DFT results

cubic VRhSb (space group F-43m) / r2SCAN / C11 202 GPa / C12 115 GPa / C44 47.2 GPa
Ta5Ru6Ge (space group Immm) / r2SCAN / ⟨V_Bader⟩(Ta) 13.3 Å^3 / ⟨V_Bader⟩(Ru) 17.4 Å^3 / ⟨V_Bader⟩(Ge) 13.3 Å^3
orthorhombic CoRhGe2 (space group Pmc21) / r2SCAN / worst-axis ρ0λ 119 ×10⁻¹⁶ Ω m²
monoclinic Na3WF7 (space group Cm) / HSE06 / largest unsigned sphere-projected magnetic moment among tungsten sites 0.98 Bohr magnetons
orthorhombic Na2CaZnBi2 (space group Pmc21) / r2SCAN+rVV10 / R at λ = 450 nm 48 % / R at λ = 550 nm 45 % / R at λ = 633 nm 43 % / R at λ = 650 nm 43 %
triclinic C17H10FN3O2 (space group P-1) / r2SCAN+rVV10 shifted to the HSE06 gap / n(589 nm) at 27° from the b axis 1.56 / refractive index n at 34° from [100] (λ = 589 nm) 2.01 / n(589 nm) at 33° from c 2.49
orthorhombic Cs2MnGaS4 (space group Fddd) / r2SCAN+rVV10 / absolute value of the nuclear quadrupole coupling constant of manganese 15.9 MHz / maximum manganese nuclear quadrupole resonance (NQR) frequency 4.74 MHz / gallium electric field gradient (Vzz) 3.18 ×10²¹ V/m² / gallium electric field gradient (EFG) asymmetry parameter 0.34 / absolute value of the nuclear quadrupole coupling constant of gallium 13.2 MHz / maximum gallium nuclear quadrupole resonance (NQR) frequency 6.71 MHz
monoclinic Ba4WN4Cl2 (space group P21/m) / HSE06 / calculated lowest direct bandgap 3.34 eV / calculated fundamental gap including spin–orbit effects 3.31 eV / calculated smallest same-k valence-to-conduction gap with SOC 3.33 eV